| Crystal | Space group | System | Theory | Remark | Result |
|---|---|---|---|---|---|
| ordered Ge<sub>1.5</sub>Si<sub>1.5</sub>N<sub>4</sub> | P-6 | B dopant on a Si site, substitution level 1/6 | GGA-PBE | doubtful: the moment doesn't fit the electron count, so bands are partly filled on this k-mesh | net spin moment of the cell 0.852 μB; largest spin moment on one atom 0.067 μB |
| ordered Ba<sub>0.5</sub>Sr<sub>0.5</sub>O | P4/mmm | Cs dopant on a Ba site, substitution level 1/8 | vdW-DF-cx | doubtful | net spin moment of the cell 1 μB |